formula & symmetry & method & perceptual lightness L* & colour parameter a* & b* & C*$_{ab}$ \\
\hline
Ca3AgAu2 & Cmmm & DFT (r2SCAN) & 79 & -2 & 9 & 9 \\
InRu$_{4}$Ti$_{5}$ & No. 123 & DFT (r2SCAN) & 81 & 1 & -1 & 1 \\
I$_{5}$PoRa$_{4}$ & No. 71 & r²SCAN+rVV10 & 35 & -1 & -8 & 8 \\
CoPt$_{2}$Rh & No. 99 & DFT (r2SCAN) & 89 & 0.00 & 4 & 4 \\
Ga$_{2}$SbZr$_{5}$ & No. 140 & DFT (r2SCAN) & 72 & 1 & 1 & 2 \\
Al$_{2}$Pt$_{8}$Zr & No. 71 & DFT (r2SCAN) & 80 & 0.00 & 2 & 2 \\
La6Mg23S & Fm-3m & DFT (r2SCAN) & 86 & -1 & 9 & 9 \\
V$_{2}$MoCr & F-43m & DFT (r2SCAN) & 83 & -2 & 4 & 5 \\
GeLa$_{6}$S$_{2}$Se$_{3}$ & No. 12 & r²SCAN+rVV10 & 56 & 2 & 3 & 4 \\
HfInMgZn & No. 47 & DFT (r2SCAN) & 77 & 1 & 2 & 2 \\
La2Ag4Ga3Sn & P-4m2 & DFT (r2SCAN) & 79 & 1 & 7 & 7 \\
platinum monoboride & No. 2 & DFT (r2SCAN) & 73 & 1 & 1 & 2 \\
Sc5ZrPd4 & P4/mmm & DFT (r2SCAN) & 77 & 3 & 16 & 16 \\
BaIn$_{2}$Sn$_{2}$Sr & No. 194 & DFT (r2SCAN) & 79 & 0.00 & 2 & 2 \\
Ga$_{3}$Pt$_{4}$Zn$_{4}$ & No. 71 & DFT (r2SCAN) & 76 & 2 & 2 & 3 \\
Ba5Ga5Si & P-6m2 & DFT (r2SCAN) & 76 & 1 & 2 & 3 \\